* monoclinic GaAl$_2$PAs$_2$ (C2/m, No. 12): MS0 density of states within about 0.4 eV of the Fermi energy 0.363 states/eV per atom